First-principles data

* Ba2CaMn2Bi2O2 in I4/mmm, double counting: following, kelvin: 600: PBEsol+DMFT at 600 K magnetic-ion contribution to the states at the poorer edge of that gap 13 %
* Ba1 Mn1 S2 in P4/nmm, #129, double counting: following, kelvin: 600: PBEsol+DMFT at 600 K magnetic-ion contribution to the states at the poorer edge of that gap 0.0 %